Computed values

hybrid DFT (HSE06) predicts that F on N's site in wurtzite InN (P63mc) (charge +2) has a shortest F–In distance around F (×3) of 2.39 angstrom, a F–In bond-stretching force constant (3 nearest In neighbours) of 0.2 eV/Å², a F–In distance (4th nearest In atom) of 2.50 angstrom and a F–In stretching force constant for the 4th nearest In atom of -0.5 eV/Å².